Calculations on a (11-20) slab of hexagonal LiSrP [P6_3/mmc, no. 194] (6.5 Å film) with r2SCAN yield an ionization energy of 3.54 eV. Calculations on monoclinic HfZr7S4 [C2/m, no. 12] (close pair) with LDA yield a density of states within about 0.4 eV of the Fermi level of 0.588 states/eV per atom. With HSE06, we obtain for a neutral vacancy on the Ge sublattice (next to 3 C and 1 Si) in monoclinic GeSi3C [Cm, no. 8] (40-atom cell) a density of states within about 0.4 eV of the Fermi level of 0.128 states/eV per atom. Calculations on a Si-for-P substitution (site 2 of 2) in monoclinic LiTiP2O7 [P2_1, no. 4] (1 in 8) with PET-OMat-S (machine-learned potential) yield a substitution energy of -2.38 eV. Calculations on a (100) slab of tetragonal TaNbPd [P4/nmm, no. 129] (8.2 Å film) with SCAN+rVV10 yield a density of states within about 0.2 eV of the Fermi level of 0.883 states/eV per atom. Calculations on orthorhombic Rb2Cs2Au8As3P [C222, no. 21] with r2SCAN (remark: doubtful) yield a refractive index at 589 nm of 3.000. Calculations on orthorhombic IrCuZn6 [Pmm2, no. 25] with PBEsol yield a density of states within about 0.4 eV of the Fermi level of 0.294 states/eV per atom. With LDA, we obtain for a 2D slab of monoclinic VSn3SSe7 [Pm, no. 6] (2 layers) a density of states within about 0.2 eV of the Fermi level of 0.330 states/eV per atom, a spin polarisation near the Fermi level of 65.23 % and a largest spin moment on one atom of 1.027 μB. With r2SCAN, we obtain for a Ru-for-Cu substitution in cubic NbIrCu4 [F-43m, no. 216] (1 in 16) a substitution energy of 1.07 eV. With PBEsol, we obtain for tetragonal Cd4O2SeS [I-4, no. 82] a bulk modulus of 77 GPa. With PBEsol, we obtain for hexagonal Ti2TaB6 [P6/mmm, no. 191] a density of states within about 0.4 eV of the Fermi level of 0.218 states/eV per atom. With HSE06, we obtain for a (010) slab of orthorhombic Sc5BiTe4 [Immm, no. 71] (5.8 Å film) a work function of 3.58 eV.